* α-quartz silica, Ge on the Si site paired with a H interstitial defect (Ge_Si–H_i), charge 0, spin 1/2, about C1 symmetry, nucleus: O with 2 Si at 1.61 to 1.62 Å, 3.25 Å from the atom with the most spin: DD-PBE0 on HSE06 geometries (remark: this charge is never the stable one) isotropic ¹⁷O hyperfine coupling a -6.98 MHz, axial ¹⁷O hyperfine coupling b (A∥ = a + 2b) -1.37 MHz, quadrupole coupling eQVzz/h of ¹⁷O -5.48 MHz, net spin on the atom (in its Voronoi cell) 0.016 electrons